Computed values

| Compound | Space group | Case | Theory | Result |
|---|---|---|---|---|
| Bi2Hf3P2Ta | P3m1 | - | PBEsol | density of states within about 0.2 eV of the Fermi level 0.319 states/eV per atom; shear modulus (Hill average) 68.22 GPa; Young's modulus (Hill average) 173.7 GPa; elastic constant C11 189.0 GPa; elastic constant C12 86.66 GPa; elastic constant C13 100.1 GPa |
| Re3S5Se | P3m1 | - | r2SCAN+D3(BJ)-ATM | density of states within about 0.2 eV of the Fermi level 0.875 states/eV per atom |
| W4Nb3Mo | Cm | +1.5% biaxial strain in the (001) plane | r2SCAN+D3(BJ) | density of states within about 0.2 eV of the Fermi level 0.475 states/eV per atom; energy relative to the unstrained cell 9.172 meV/atom; mean in-plane stress, positive in tension 5.916 GPa |
| MoNbSi4 | C2/m | - | MS0 | density of states within about 0.2 eV of the Fermi level 0.271 states/eV per atom |